According to r²SCAN+U, Sr₂CoNbO₆ [Fm-3m] (evaluated at temperature T = 600 K) has a median free path ℓ of the phonons that carry heat of 2.5 nm, a κ-weighted median phonon speed of 3.8 km s⁻¹ and a median τ_ph (heat carriers) of 0.71 ps.

At the r²SCAN+U level, A-site-ordered perovskite PrCu₃Fe₄O₁₂ (evaluated at temperature T = 300 K) shows a median free path ℓ of the phonons that carry heat of 97 nm, a κ-weighted median phonon speed of 3.8 km s⁻¹ and a median τ_ph (heat carriers) of 26 ps.

At the r²SCAN+U level, LaMn₃Ga₄O₁₂ [Im-3] (evaluated at temperature T = 600 K) shows a median free path ℓ of the phonons that carry heat of 40 nm and a median τ_ph (heat carriers) of 10 ps.

At the r2SCAN meta-GGA level, Be2(BO3)F [R-3c] (at 300 K) shows a median free path ℓ of the phonons that carry heat of 8.4 nm, a κ-weighted median phonon speed of 4.8 km s⁻¹ and a median τ_ph (heat carriers) of 1.8 ps.